First-principles data

isolated Pd adatom at the A-type step (square microfacet) of Au(111)
functional: transition-state theory on PBEsol with r²SCAN+rVV10's prefactor
remark: the same calculation in r2SCAN+rVV10 missed its lab check on barriers
rate per path of hopping on the terrace (25 °C): 5.7e+09 s⁻¹
rate per path of hopping on the terrace (100 °C): 1.7e+10 s⁻¹
rate per path of hopping on the terrace (250 °C): 6.2e+10 s⁻¹